Computed values

Q: What does PBEsol give for SrZn2AlSi in I4mm?
A: The ρ(300 K) is 15 μΩ-cm.

Q: What does PBEsol give for ZnLi3 in I4/mmm (on the lattice of ZnAl3)?
A: The ρ(300 K) is 13 μΩ-cm.

Q: What does PBEsol give for BaIrNiAg in R3m?
A: The ρ(300 K) is 20 μΩ-cm.

Q: What does r2SCAN give for CaMgSi2Al in I-4m2?
A: The ρ(300 K) is 28 μΩ-cm.

Q: What does r2SCAN give for Ti₂NAs in P6₃/mmc?
A: The ρ(300 K) is 27 μΩ-cm.

Q: What does r2SCAN give for TaRu₇ in P6̄m2?
A: The ρ(300 K) is 16 μΩ-cm.

Q: What does PBEsol give for VTaP₂ in Imm2 (at the lattice parameters of VMoP₂) (remark: doubtful)?
A: The ρ(300 K) is 21 μΩ-cm.

Task: estimate the PBEsol result for BaAuGe in P6̄m2 (remark: doubtful: two programs disagree under PBEsol).
Answer: ρ(300 K) 97 μΩ-cm

Task: estimate the r2SCAN result for NbTiGe in I4/mmm.
Answer: ρ(300 K) 25 μΩ-cm

Task: estimate the r2SCAN result for Ba3Ca in P4/mmm (remark: doubtful).
Answer: ρ(300 K) 115 μΩ-cm

Task: estimate the PBEsol result for Ti₅Ir₃ in P4/mmm.
Answer: ρ(300 K) 49 μΩ-cm

Q: What does PBEsol give for Hf₂ZrVN₄ in P3m1?
A: The ρ(300 K) is 65 μΩ-cm.

Task: estimate the r2SCAN result for TiRuNi2 in P4/mmm.
Answer: ρ(300 K) 26 μΩ-cm

Task: estimate the PBEsol result for YRu2RhB2 in Cmmm.
Answer: ρ(300 K) 35 μΩ-cm

Q: What does PBEsol give for Hf3ZrC2N2 in P-6m2?
A: The ρ(300 K) is 25 μΩ-cm.

Task: estimate the r2SCAN result for SrAuGa3 in I4mm.
Answer: ρ(300 K) 16 μΩ-cm

Q: What does r2SCAN give for TaW in Pmm2?
A: The ρ(300 K) is 70 μΩ-cm.

Q: What does r2SCAN give for Ag2LaInSi in I4mm?
A: The ρ(300 K) is 20 μΩ-cm.

Task: estimate the r2SCAN result for MgCuAl in Cmcm.
Answer: ρ(300 K) 8 μΩ-cm

Task: estimate the r2SCAN result for Hf₃TaC₄ in Cmmm.
Answer: ρ(300 K) 14 μΩ-cm

Task: estimate the PBEsol result for WNbAl10 in P312.
Answer: ρ(300 K) 22 μΩ-cm

Task: estimate the r2SCAN result for Ti4CN3 in R-3m.
Answer: ρ(300 K) 19 μΩ-cm

Q: What does r2SCAN give for Ti₃CN₂ in P3̄m1?
A: The ρ(300 K) is 17 μΩ-cm.

Q: What does r2SCAN give for RuCuP in F4̄3m?
A: The ρ(300 K) is 14 μΩ-cm.

Q: What does r2SCAN give for Y3RhAl3Sn2 in P-62m?
A: The ρ(300 K) is 35 μΩ-cm.

Task: estimate the PBEsol result for BaMgAu2Al2 in P-3m1.
Answer: ρ(300 K) 17 μΩ-cm

Task: estimate the PBEsol result for Ti₂NP in P6₃/mmc.
Answer: ρ(300 K) 18 μΩ-cm

Q: What does PBEsol give for NbAl4 in R-3m?
A: The ρ(300 K) is 16 μΩ-cm.

Q: What does r2SCAN give for CaYS₂ in P4/mmm?
A: The ρ(300 K) is 18 μΩ-cm.

Q: What does PBEsol give for SrNi₂Zn₃ in P6/mmm?
A: The ρ(300 K) is 14 μΩ-cm.

Q: What does PBEsol give for CaNi2Al in R-3m?
A: The ρ(300 K) is 11 μΩ-cm.

Task: estimate the r2SCAN result for Ba₂AgCu in P4/mmm.
Answer: ρ(300 K) 37 μΩ-cm